When MnICl (space group Pmm2, orthorhombic) is calculated with r²SCAN with spin-orbit coupling in second variation, the magnetic anisotropy energy density K calculated with the r²SCAN functional is 0.04 MJ/m³, the E$_{MCA}$ per magnetic atom from r2SCAN is 0.027 meV and the μ$_{orb}$ of the most magnetic atom (r2SCAN) is 0.017 μB. We ran r²SCAN with spin-orbit coupling in second variation on CrWCl$_6$ (space group P312, trigonal) and found that its magnetic anisotropy energy density K calculated with the r²SCAN functional is 2.57 MJ/m³, its E$_{MCA}$ per magnetic atom from r2SCAN is 1.623 meV and its μ$_{orb}$ of the most magnetic atom (r2SCAN) is -0.018 μB.